Simulation summary

Q: What does HISS give for monoclinic YScSeS (Cm)?
A: The density of states within about 0.4 eV of the Fermi level is 0.188 states/eV per atom and the energy of mixing from Sc2SeS and Y2SeS in the R3m structure is 19.14 meV/atom.

Task: estimate the LDA result for V2Ir3Al (P4/mmm).
Answer: density of states within about 0.4 eV of the Fermi level 0.782 states/eV per atom

Task: estimate the rev-vdW-DF2 result for tetragonal TaMo4 (I4/mmm).
Answer: density of states within about 0.4 eV of the Fermi level 0.512 states/eV per atom

Q: What does PBEsol give for A15 Ta3Sn?
A: The density of states within about 0.4 eV of the Fermi level is 1.020 states/eV per atom and the highest zone-centre vibration of the computed cell is 187.7 cm⁻¹.

Q: What does LDA give for In5GaS8 (I-4) (+2% uniaxial strain along [110])?
A: The density of states within about 0.4 eV of the Fermi level is 0.260 states/eV per atom.

Q: What does HSE06 give for monoclinic HfTa3Pd2Si4 (Cm)?
A: The density of states within about 0.4 eV of the Fermi level is 0.248 states/eV per atom and the energy of mixing from Hf2PdSi2 and Ta2PdSi2 in the Immm structure is -10.53 meV/atom.

Q: What does HISS give for tetragonal Ca2IrGaN (P4/mmm)?
A: The density of states within about 0.4 eV of the Fermi level is 0.364 states/eV per atom and the highest zone-centre vibration of the computed cell is 821.8 cm⁻¹.

Q: What does HSE06 give for orthorhombic HfTiMoCu (Imm2)?
A: The density of states within about 0.4 eV of the Fermi level is 0.588 states/eV per atom.

Task: estimate the r2SCAN result for tetragonal Ca3Zn2Ga (P4/mmm).
Answer: density of states within about 0.4 eV of the Fermi level 0.542 states/eV per atom

Q: What does HSE06 give for CuAl2-type Ta2Ni?
A: The density of states within about 0.4 eV of the Fermi level is 0.672 states/eV per atom and the highest zone-centre vibration of the computed cell is 351.8 cm⁻¹.

Q: What does vdW-DF2 give for orthorhombic LaScGa2 (Cmmm)?
A: The density of states within about 0.4 eV of the Fermi level is 0.778 states/eV per atom.

Q: What does PBEsol give for orthorhombic PbCdSn2TeSe3 (Pmmm)?
A: The density of states within about 0.4 eV of the Fermi level is 0.114 states/eV per atom, the shear modulus (Hill average) is 25.92 GPa, the Young's modulus (Hill average) is 67.30 GPa, the highest zone-centre vibration of the computed cell is 135.3 cm⁻¹, the energy of mixing from PbCdSn2Se4 and PbCdSn2Te4 in the Pmmm structure is 11.20 meV/atom and the Poisson's ratio (Hill average) is 0.298.

Task: estimate the r2SCAN+SOC result for tetragonal Ca8AgAu3 (P422) (remark: doubtful).
Answer: density of states within about 0.4 eV of the Fermi level 0.697 states/eV per atom

Q: What does PBEsol give for rhombohedral Ti6NbMoC4 (R3m)?
A: The density of states within about 0.4 eV of the Fermi level is 0.727 states/eV per atom, the shear modulus (Hill average) is 42.17 GPa, the Young's modulus (Hill average) is 116.8 GPa, the elastic constant C11 is 286.0 GPa, the elastic constant C12 is 135.1 GPa and the elastic constant C13 is 89.67 GPa.

Task: estimate the WC result for orthorhombic TaNb3V4Al4 (Pmm2).
Answer: density of states within about 0.4 eV of the Fermi level 0.888 states/eV per atom

Q: What does LDA give for Sn2Te2S (C2/m)?
A: The density of states within about 0.4 eV of the Fermi level is 0.455 states/eV per atom and the highest zone-centre vibration of the computed cell is 191.9 cm⁻¹.

Q: What does r2SCAN give for tetragonal HfTa2Nb3C6 (P4mm)?
A: The density of states within about 0.4 eV of the Fermi level is 0.324 states/eV per atom.

Q: What does r2SCAN give for tetragonal ScTa2Fe3 (P4/mmm)?
A: The density of states within about 0.4 eV of the Fermi level is 0.607 states/eV per atom, the spin polarisation near the Fermi level is 40.13 %, the highest zone-centre vibration of the computed cell is 289.8 cm⁻¹ and the largest spin moment on one atom is 1.308 μB.

Task: estimate the LDA result for TaVRh2 (P4/mmm).
Answer: density of states within about 0.4 eV of the Fermi level 1.006 states/eV per atom

Q: What does vdW-DF give for fluorite-type CoSi2 (Fm-3m)?
A: The density of states within about 0.4 eV of the Fermi level is 0.385 states/eV per atom.

Q: What does LDA give for Y4AsBi3 (Cmmm)?
A: The density of states within about 0.4 eV of the Fermi level is 0.180 states/eV per atom.

Task: estimate the LDA result for rhombohedral V6WO12 (R-3) (at the lattice parameters of In6WO12).
Answer: density of states within about 0.4 eV of the Fermi level 0.806 states/eV per atom, spin polarisation near the Fermi level 99.79 % and largest spin moment on one atom 1.986 μB

Q: What does LAK give for hexagonal Ta2Zr3VN6 (P-6m2)?
A: The density of states within about 0.4 eV of the Fermi level is 0.419 states/eV per atom.

Q: What does optB86b-vdW give for monoclinic Y4Hf3ZrBi4 (C2/m)?
A: The density of states within about 0.4 eV of the Fermi level is 0.966 states/eV per atom.